Computed values

Task: estimate the DFT-r2SCAN result for the migration of a substitutional Pt impurity atom into a neighboring V_Ag in Ag (space group Fm3̄m) (jump vector (0, 0.5, 0.5) in fractional coordinates, jump length 2.9 Å) (remark: not checked against measurements).
Answer: forward hop barrier 1.07 eV

Task: estimate the RPBE result for the jump of one solute Ta atom into a neighboring Ru vacancy in Ru (space group P63/mmc) (2.64 Å jump with fractional vector 0.33, 0.67, 0.5) (remark: not checked against measurements).
Answer: forward hop barrier 1.11 eV

Q: What does RPBE give for the migration of a substitutional Ti impurity atom into a neighboring V_Au in Au (space group Fm3̄m) (jump vector (0, 0.5, 0.5) in fractional coordinates, jump length 2.92 Å) (remark: not checked against measurements; sensitive to the k-points; not relaxed in its magnetic state)?
A: The forward hop barrier is 0.84 eV.